DFT results

DFT-PBE gives tetragonal Fe-Co-Ni compound FeCoNi2 (I-4m2) an E_f of -0.03 eV/atom.

GFN1-xTB (tight binding) gives InGaP2 (P3m1) (+0.8% biaxial strain in the (0001) plane) a cell volume per atom of 24.4 Å3/atom.